According to DFT-HSE06, a (010)-oriented SrCuCo₂F₈ surface [Cmmm, #65] (7.2 Å film) has an electron affinity of 4.94 eV. At the SCAN+rVV10 level, a (100)-oriented CsTl₂NbTe₄ surface [I-42m, #121] (20.5 Å film) shows an electron affinity of 3.91 eV. According to HISS, a 2D sheet of ScSeCl [Pmmn, #59] (3 layers) has an electron affinity of 4.17 eV. According to HSEsol, a 2D sheet of SbS₂ [C2/m, #12] (1 layer) has an electron affinity of 3.16 eV. At the DFT-HSE06 level, a (100) film of KAuBr3 (about 11 Å thick (on the ordered crystal's own axes)) shows an electron affinity of 5.06 eV. At the DFT-HSE06 level, a (100)-oriented Li₂AgAsS₄ surface [I-42m, #121] (5.5 Å film) shows an electron affinity of 3.46 eV. According to DFT-PBEsol, a (0001)-oriented CaIrO₃ surface [R-3, #148] (9.7 Å film) has an electron affinity of 4.87 eV. According to DFT-PBEsol, a (100)-oriented CsPbBr₃ surface [Cmcm, #63] (8.9 Å film) has an electron affinity of 2.99 eV. At the HSE12 level, a (010)-oriented Rb₂Se₅ surface [C2/m, #12] (8.5 Å film) shows an electron affinity of 2.64 eV. At the r²SCAN+D3(BJ)-ATM level, the (10-11) surface of Hf2CN4 [P-3m1] (11.3 Å film) shows an electron affinity of 2.67 eV. According to DFT (LDA), the (010) surface of SiGe [P21/m] (7.8 Å film, hydrogen-capped) has an electron affinity of 3.56 eV. According to HSE12, the (100) surface of Sr2Ca2Bi2S [I4/mmm] (12.9 Å film) has an electron affinity of 2.91 eV. At the PBEsol+D3(BJ) level, a 2D sheet of MgI₂ [P3m1, #156] (4 layers) shows an electron affinity of 2.80 eV. At the PBEsol+D3(BJ) level, the (11-20) surface of MgBeSe2 [P3m1] (7.8 Å film) shows an electron affinity of 3.03 eV. According to DFT-PBEsol, a (100)-oriented Cs₂TiClBr₅ surface [I4mm, #107] (14.9 Å film) has an electron affinity of 4.81 eV. According to HSEsol, a (010)-oriented LiAlSe₂ surface [Pna2₁, #33] (8.3 Å film) has an electron affinity of 3.02 eV. According to DFT (LDA), a (110)-oriented Y₂Sc₂AlN₅ surface [C2/m, #12] (12.1 Å film) has an electron affinity of 2.53 eV. According to DFT-PBEsol, the (001) surface of K2HgCl4 [C2/m] (13.8 Å film) has an electron affinity of 3.16 eV. At the DFT-PBEsol level, a (110)-oriented MnSn₄Te₅ surface [I4, #79] (13.8 Å film) (remark: not the ground state) shows an electron affinity of 3.80 eV. At the DFT (LDA) level, a (11-20)-oriented ordered Mg₀.₂Zn₀.₈S₀.₆Te₀.₄ surface [R3m, #160] (6.0 Å film) shows an electron affinity of 3.58 eV. At the DFT-PBEsol level, a (110)-oriented Cs₂NaCrF₆ surface [Fm-3m, #225] (12.2 Å film) shows an electron affinity of 2.58 eV. According to DFT-HSE06, the (001) surface of LiO [Pnma] (12.3 Å film) has an electron affinity of 0.99 eV. According to DFT-PBEsol, a (11-20)-oriented ordered In₀.₂Ga₀.₂Al₀.₆Sb surface [R3m, #160] (4.4 Å film) has an electron affinity of 3.74 eV. At the r²SCAN+rVV10 level, a 2D sheet of InTaOBr₄ [C2, #5] (2 layers) shows an electron affinity of 5.16 eV.